Computed values

We ran ωB97M-V/SMD//B3LYP-D4 on the first transition state in the aqueous cleavage of the Sn-O bond of Sn(OH)3-OSn(OH)3 (a cluster model of SnO2) by H3PO4 (no further explicit waters, etchant at 1 mol/L, a path on which the metal first binds the new group; at this point: Sn-O forms and H transfer) and found that its Wiberg bond order between the central Sn and the leaving O is 0.68, its q_IAO(central Sn) is 2.00 e, its IAO charge on the leaving O is -1.01 e and its Wiberg bond order of the Sn–O bond being formed is 0.25. We ran ωB97M-V/SMD//B3LYP-D4 on the second intermediate of Sn–O bond scission in Sn(OH)₂F–OSn(OH)₃ (SnO₂ cluster model) by aqueous H₂O₂ with an unbroken O–O bond (3 further explicit waters, etchant at 1 mol/L, a path on which the metal first binds the new group; at this point: with the bond whole and a new group other than water on the metal) and found that its Wiberg bond order between the central Sn and the leaving O is 0.46, its q_IAO(central Sn) is 2.00 e and its IAO charge on the leaving O is -0.85 e. When the third intermediate (INT3) in the aqueous H₃PO₄ cleavage of the Sn-O bond of Sn(OH)₃-OSn(OH)₃, a cluster model of SnO₂ (no further explicit waters, etchant at 1 mol/L, a path on which the metal first binds the new group; at this point: with the bond whole and a new group other than water on the metal) is calculated with ωB97M-V/SMD//B3LYP-D4, the Wiberg bond order between the central Sn and the leaving O is 0.32, the q_IAO(central Sn) is 2.01 e and the IAO charge on the leaving O is -0.84 e. We ran ωB97M-V/SMD//B3LYP-D4 on the third intermediate in the aqueous cleavage of the Sn-O bond of Sn(OH)3-OSn(OH)3 (a cluster model of SnO2) by HF2⁻ (6 further explicit waters, etchant at 1 mol/L, a path on which the metal first binds the new group; at this point: with the bond whole and a new group other than water on the metal) and found that its Wiberg bond order between the central Sn and the leaving O is 0.25, its q_IAO(central Sn) is 2.00 e and its IAO charge on the leaving O is -0.70 e.